DFT results

At the DFT (r2SCAN) level, Zr$_6$ZnBi (No. 200) shows a 450 nm reflectance of 53 %, a 550 nm reflectance of 60 %, a 633 nm reflectance of 62 % and a 650 nm reflectance of 62 %. According to r²SCAN+rVV10, Ag3BO3 (P63/mmc) has a 450 nm reflectance of 21 %, a 550 nm reflectance of 17 %, a 633 nm reflectance of 16 % and a 650 nm reflectance of 17 %. According to DFT (r2SCAN), ZrIr$_7$ (No. 225) has a 450 nm reflectance of 59 %, a 550 nm reflectance of 69 %, a 633 nm reflectance of 69 % and a 650 nm reflectance of 69 %. According to DFT (r2SCAN), Mg12Pd6Ga (R-3) has a 450 nm reflectance of 61 %, a 550 nm reflectance of 68 %, a 633 nm reflectance of 72 % and a 650 nm reflectance of 73 %. According to DFT (r2SCAN), Y$_2$Zn$_5$Sn (No. 63) has a 450 nm reflectance of 50 %, a 550 nm reflectance of 50 %, a 633 nm reflectance of 56 % and a 650 nm reflectance of 56 %. At the DFT (r2SCAN) level, Ru$_2$TaSi (No. 139) shows a 450 nm reflectance of 54 %, a 550 nm reflectance of 50 %, a 633 nm reflectance of 47 % and a 650 nm reflectance of 47 %. According to DFT (r2SCAN), Ti$_4$C$_2$AsTe (No. 187) has a 450 nm reflectance of 41 %, a 550 nm reflectance of 43 %, a 633 nm reflectance of 45 % and a 650 nm reflectance of 45 %. At the DFT (r2SCAN) level, LaAu$_2$Zn$_4$ (No. 65) shows a 450 nm reflectance of 62 %, a 550 nm reflectance of 64 %, a 633 nm reflectance of 61 % and a 650 nm reflectance of 62 %.